{"formula": "GaN3W", "sg": "Cc", "case": "temperature: 300, grain: 50", "xc": "r2SCAN meta-GGA", "lattice thermal conductivity along the most conductive direction at 300 K (BTE, r2SCAN) [W/m-K]": 13.46, "minimum principal component of κ_ph(300 K) from the BTE at the r²SCAN level [W/m-K]": 9.86, "anisotropy factor κ_lat(max)/κ_lat(min) at T = 300 K from the BTE with the r2SCAN meta-GGA": 1.36, "mean κ_lat at 300 K with no phonon–isotope scattering (r2SCAN phonon BTE) [W/m-K]": 11.58, "average phonon linewidth-to-frequency ratio at 300 K from the Boltzmann transport equation with r2SCAN [%]": 1.0, "relative coherence contribution to the lattice thermal conductivity at 300 K (BTE, r2SCAN) [%]": 1}
{"formula": "GeLi2N4W", "sg": "Pmn2_1", "case": "temperature: 300", "xc": "r2SCAN meta-GGA", "lattice thermal conductivity along the most conductive direction at 300 K (BTE, r2SCAN) [W/m-K]": 40.14, "lowest directional κ_L at 300 K (r2SCAN) [W/m-K]": 11.09, "maximum-to-minimum directional phonon thermal conductivity ratio at 300 K from the r²SCAN functional": 3.6, "mean κ_lat at 300 K with no phonon–isotope scattering (r2SCAN phonon BTE) [W/m-K]": 25.64, "average frequency-normalised phonon broadening at 300 K at the r2SCAN level [%]": 0.8, "relative coherence contribution to the lattice thermal conductivity at 300 K (BTE, r2SCAN) [%]": 1}
{"formula": "B3O5Rb", "sg": "C2/c", "case": "temperature: 300", "xc": "r2SCAN meta-GGA", "lattice thermal conductivity along the most conductive direction at 300 K (BTE, r2SCAN) [W/m-K]": 4.11, "mean κ_lat at 300 K with no phonon–isotope scattering (r2SCAN phonon BTE) [W/m-K]": 3.05, "Γ_4ph/Γ_total of heat-carrying phonons at 300 K (r2SCAN, BTE) [%]": 9, "mean free path above which phonons carry half of the heat at 300 K (Boltzmann transport, r²SCAN) [nm]": 4.1}
{"formula": "orthorhombic NaO3Ta", "sg": "Pnma", "case": "temperature: 300", "xc": "r2SCAN meta-GGA", "lattice thermal conductivity along the most conductive direction at 300 K (BTE, r2SCAN) [W/m-K]": 4.62, "mean κ_lat at 300 K with no phonon–isotope scattering (r2SCAN phonon BTE) [W/m-K]": 4.42, "Γ_4ph/Γ_total of heat-carrying phonons at 300 K (r2SCAN, BTE) [%]": 15, "mean free path above which phonons carry half of the heat at 300 K (Boltzmann transport, r²SCAN) [nm]": 7.2}
{"formula": "CaNb2O3(PO4)2", "sg": "C2/c", "xc": "r2SCAN meta-GGA", "lattice thermal conductivity along the most conductive direction at 300 K (BTE, r2SCAN) [W/m-K]": 3.53, "mean free path above which phonons carry half of the heat at 300 K (Boltzmann transport, r²SCAN) [nm]": 13.4, "mean κ_lat at 300 K with no phonon–isotope scattering (r2SCAN phonon BTE) [W/m-K]": 2.91, "Γ_4ph/Γ_total of heat-carrying phonons at 300 K (r2SCAN, BTE) [%]": 12}
{"formula": "γ′-O5V2", "case": "temperature: 300", "xc": "r2SCAN meta-GGA", "lattice thermal conductivity along the most conductive direction at 300 K (BTE, r2SCAN) [W/m-K]": 3.25, "mean κ_lat at 300 K with no phonon–isotope scattering (r2SCAN phonon BTE) [W/m-K]": 2.44, "Γ_4ph/Γ_total of heat-carrying phonons at 300 K (r2SCAN, BTE) [%]": 31, "mean free path above which phonons carry half of the heat at 300 K (Boltzmann transport, r²SCAN) [nm]": 4.0}
{"formula": "CuKO4Y2", "sg": "P-3m1", "case": "temperature: 300", "xc": "r2SCAN meta-GGA", "lattice thermal conductivity along the most conductive direction at 300 K (BTE, r2SCAN) [W/m-K]": 9.13, "mean κ_lat at 300 K with no phonon–isotope scattering (r2SCAN phonon BTE) [W/m-K]": 7.78, "Γ_4ph/Γ_total of heat-carrying phonons at 300 K (r2SCAN, BTE) [%]": 8, "mean free path above which phonons carry half of the heat at 300 K (Boltzmann transport, r²SCAN) [nm]": 33.2}
{"formula": "BLiO4Si", "sg": "I-4", "xc": "r2SCAN meta-GGA", "lattice thermal conductivity along the most conductive direction at 300 K (BTE, r2SCAN) [W/m-K]": 28.44, "mean free path above which phonons carry half of the heat at 300 K (Boltzmann transport, r²SCAN) [nm]": 43.3, "mean κ_lat at 300 K with no phonon–isotope scattering (r2SCAN phonon BTE) [W/m-K]": 28.56, "Γ_4ph/Γ_total of heat-carrying phonons at 300 K (r2SCAN, BTE) [%]": 6}
{"formula": "AgLaO2", "sg": "R-3m", "case": "temperature: 300", "xc": "r2SCAN meta-GGA", "lattice thermal conductivity along the most conductive direction at 300 K (BTE, r2SCAN) [W/m-K]": 9.39, "minimum principal component of κ_ph(300 K) from the BTE at the r²SCAN level [W/m-K]": 7.86, "anisotropy factor κ_lat(max)/κ_lat(min) at T = 300 K from the BTE with the r2SCAN meta-GGA": 1.20, "mean κ_lat at 300 K with no phonon–isotope scattering (r2SCAN phonon BTE) [W/m-K]": 8.40, "average phonon linewidth-to-frequency ratio at 300 K from the Boltzmann transport equation with r2SCAN [%]": 2.6, "relative coherence contribution to the lattice thermal conductivity at 300 K (BTE, r2SCAN) [%]": 1}
{"formula": "AlLaO4Sr", "sg": "I4mm", "case": "temperature: 300, grain: 20", "xc": "r2SCAN meta-GGA", "lattice thermal conductivity along the most conductive direction at 300 K (BTE, r2SCAN) [W/m-K]": 9.93, "mean κ_lat at 300 K with no phonon–isotope scattering (r2SCAN phonon BTE) [W/m-K]": 9.21, "Γ_4ph/Γ_total of heat-carrying phonons at 300 K (r2SCAN, BTE) [%]": 6, "mean free path above which phonons carry half of the heat at 300 K (Boltzmann transport, r²SCAN) [nm]": 50.7}
{"formula": "BeF4Hg", "sg": "I4_1/a", "case": "temperature: 300", "xc": "r2SCAN meta-GGA", "lattice thermal conductivity along the most conductive direction at 300 K (BTE, r2SCAN) [W/m-K]": 2.71, "mean κ_lat at 300 K with no phonon–isotope scattering (r2SCAN phonon BTE) [W/m-K]": 2.39, "average frequency-normalised phonon broadening at 300 K at the r2SCAN level [%]": 3.9, "Γ_4ph/Γ_total of heat-carrying phonons at 300 K (r2SCAN, BTE) [%]": 11, "mean free path above which phonons carry half of the heat at 300 K (Boltzmann transport, r²SCAN) [nm]": 9.6}
{"formula": "BaS3", "sg": "P-421m", "case": "temperature: 300", "xc": "r2SCAN meta-GGA", "lattice thermal conductivity along the most conductive direction at 300 K (BTE, r2SCAN) [W/m-K]": 1.84, "mean κ_lat at 300 K with no phonon–isotope scattering (r2SCAN phonon BTE) [W/m-K]": 1.79, "Γ_4ph/Γ_total of heat-carrying phonons at 300 K (r2SCAN, BTE) [%]": 8, "mean free path above which phonons carry half of the heat at 300 K (Boltzmann transport, r²SCAN) [nm]": 31.0}
{"formula": "IrKS2", "sg": "R-3m", "case": "temperature: 300", "xc": "r2SCAN meta-GGA", "lattice thermal conductivity along the most conductive direction at 300 K (BTE, r2SCAN) [W/m-K]": 19.05, "mean κ_lat at 300 K with no phonon–isotope scattering (r2SCAN phonon BTE) [W/m-K]": 14.14, "Γ_4ph/Γ_total of heat-carrying phonons at 300 K (r2SCAN, BTE) [%]": 18, "mean free path above which phonons carry half of the heat at 300 K (Boltzmann transport, r²SCAN) [nm]": 62.5}
{"formula": "rhombohedral Bi2Te3", "sg": "R-3m", "case": "temperature: 300", "xc": "r²SCAN+rVV10", "lattice thermal conductivity along the most conductive direction at 300 K (BTE, r2SCAN) [W/m-K]": 2.25, "minimum principal component of κ_ph(300 K) from the BTE at the r²SCAN level [W/m-K]": 0.70, "anisotropy factor κ_lat(max)/κ_lat(min) at T = 300 K from the BTE with the r2SCAN meta-GGA": 3.21, "mean κ_lat at 300 K with no phonon–isotope scattering (r2SCAN phonon BTE) [W/m-K]": 1.74, "average phonon linewidth-to-frequency ratio at 300 K from the Boltzmann transport equation with r2SCAN [%]": 2.1, "mean free path above which phonons carry half of the heat at 300 K (Boltzmann transport, r²SCAN) [nm]": 25.3}
{"formula": "O4Ra2Si", "sg": "Pnma", "case": "temperature: 300", "xc": "r2SCAN meta-GGA", "lattice thermal conductivity along the most conductive direction at 300 K (BTE, r2SCAN) [W/m-K]": 1.29, "mean κ_lat at 300 K with no phonon–isotope scattering (r2SCAN phonon BTE) [W/m-K]": 1.14, "Γ_4ph/Γ_total of heat-carrying phonons at 300 K (r2SCAN, BTE) [%]": 16, "mean free path above which phonons carry half of the heat at 300 K (Boltzmann transport, r²SCAN) [nm]": 15.4}
{"formula": "Zn3WN4", "sg": "Pmn21", "case": "temperature: 300", "xc": "r2SCAN meta-GGA", "lattice thermal conductivity along the most conductive direction at 300 K (BTE, r2SCAN) [W/m-K]": 40.25, "mean κ_lat at 300 K with no phonon–isotope scattering (r2SCAN phonon BTE) [W/m-K]": 42.72, "Γ_4ph/Γ_total of heat-carrying phonons at 300 K (r2SCAN, BTE) [%]": 8, "mean free path above which phonons carry half of the heat at 300 K (Boltzmann transport, r²SCAN) [nm]": 213.5}
{"formula": "CdCl2", "sg": "Pnnm", "case": "temperature: 300", "xc": "r²SCAN+rVV10", "lattice thermal conductivity along the most conductive direction at 300 K (BTE, r2SCAN) [W/m-K]": 1.74, "minimum principal component of κ_ph(300 K) from the BTE at the r²SCAN level [W/m-K]": 1.56, "anisotropy factor κ_lat(max)/κ_lat(min) at T = 300 K from the BTE with the r2SCAN meta-GGA": 1.11, "mean κ_lat at 300 K with no phonon–isotope scattering (r2SCAN phonon BTE) [W/m-K]": 1.68, "mean fractional phonon linewidth ⟨Γ/ω⟩ at T = 300 K from vdW-corrected r²SCAN [%]": 5.5, "relative coherence contribution to the lattice thermal conductivity at 300 K (dispersion-corrected r2SCAN) [%]": 11}
{"formula": "NaO6SbTe", "sg": "P312", "case": "temperature: 300", "xc": "r2SCAN meta-GGA", "lattice thermal conductivity along the most conductive direction at 300 K (BTE, r2SCAN) [W/m-K]": 17.48, "lowest directional κ_L at 300 K (r2SCAN) [W/m-K]": 2.00, "maximum-to-minimum directional phonon thermal conductivity ratio at 300 K from the r²SCAN functional": 8.7, "mean κ_lat at 300 K with no phonon–isotope scattering (r2SCAN phonon BTE) [W/m-K]": 12.50, "average frequency-normalised phonon broadening at 300 K at the r2SCAN level [%]": 1.4, "relative coherence contribution to the lattice thermal conductivity at 300 K (BTE, r2SCAN) [%]": 1}
{"formula": "BeCu2GeS4", "sg": "I-42m", "case": "temperature: 300", "xc": "r2SCAN meta-GGA", "lattice thermal conductivity along the most conductive direction at 300 K (BTE, r2SCAN) [W/m-K]": 9.54, "mean κ_lat at 300 K with no phonon–isotope scattering (r2SCAN phonon BTE) [W/m-K]": 9.38, "Γ_4ph/Γ_total of heat-carrying phonons at 300 K (r2SCAN, BTE) [%]": 11, "mean free path above which phonons carry half of the heat at 300 K (Boltzmann transport, r²SCAN) [nm]": 127.0}
{"formula": "Li2O3Ti", "sg": "Cmc2_1", "case": "temperature: 300", "xc": "r2SCAN meta-GGA", "lattice thermal conductivity along the most conductive direction at 300 K (BTE, r2SCAN) [W/m-K]": 15.52, "mean κ_lat at 300 K with no phonon–isotope scattering (r2SCAN phonon BTE) [W/m-K]": 12.28, "Γ_4ph/Γ_total of heat-carrying phonons at 300 K (r2SCAN, BTE) [%]": 6, "mean free path above which phonons carry half of the heat at 300 K (Boltzmann transport, r²SCAN) [nm]": 28.5}
{"formula": "HoNaO4Ti", "sg": "P-42_1m", "case": "temperature: 300", "xc": "r2SCAN meta-GGA", "lattice thermal conductivity along the most conductive direction at 300 K (BTE, r2SCAN) [W/m-K]": 3.06, "mean κ_lat at 300 K with no phonon–isotope scattering (r2SCAN phonon BTE) [W/m-K]": 2.45, "Γ_4ph/Γ_total of heat-carrying phonons at 300 K (r2SCAN, BTE) [%]": 13, "mean free path above which phonons carry half of the heat at 300 K (Boltzmann transport, r²SCAN) [nm]": 17.9, "κ_L along a at 300 K (BTE, r2SCAN) [W/m-K]": 3.06, "κ_L along b at 300 K (r2SCAN, phonon BTE) [W/m-K]": 3.06}
{"formula": "Ca2HgF6", "sg": "P-3m1", "case": "temperature: 300", "xc": "r²SCAN+rVV10", "lattice thermal conductivity along the most conductive direction at 300 K (BTE, r2SCAN) [W/m-K]": 3.85, "minimum principal component of κ_ph(300 K) from the BTE at the r²SCAN level [W/m-K]": 2.94, "anisotropy factor κ_lat(max)/κ_lat(min) at T = 300 K from the BTE with the r2SCAN meta-GGA": 1.31, "mean κ_lat at 300 K with no phonon–isotope scattering (r2SCAN phonon BTE) [W/m-K]": 3.55, "mean fractional phonon linewidth ⟨Γ/ω⟩ at T = 300 K from vdW-corrected r²SCAN [%]": 4.9, "relative coherence contribution to the lattice thermal conductivity at 300 K (dispersion-corrected r2SCAN) [%]": 21}
{"formula": "GaK2Sb2", "sg": "Pnma", "case": "temperature: 300", "xc": "r²SCAN+rVV10", "lattice thermal conductivity along the most conductive direction at 300 K (BTE, r2SCAN) [W/m-K]": 0.47, "mean κ_lat at 300 K with no phonon–isotope scattering (r2SCAN phonon BTE) [W/m-K]": 0.46, "Γ_4ph/Γ_total of heat-carrying phonons at 300 K (r2SCAN, BTE) [%]": 8, "mean free path above which phonons carry half of the heat at 300 K (Boltzmann transport, r²SCAN) [nm]": 18.5}
{"formula": "As2K2Sn", "sg": "Ibam", "case": "temperature: 300", "xc": "r²SCAN+rVV10", "lattice thermal conductivity along the most conductive direction at 300 K (BTE, r2SCAN) [W/m-K]": 1.17, "mean κ_lat at 300 K with no phonon–isotope scattering (r2SCAN phonon BTE) [W/m-K]": 0.84, "Γ_4ph/Γ_total of heat-carrying phonons at 300 K (r2SCAN, BTE) [%]": 19, "mean free path above which phonons carry half of the heat at 300 K (Boltzmann transport, r²SCAN) [nm]": 11.1}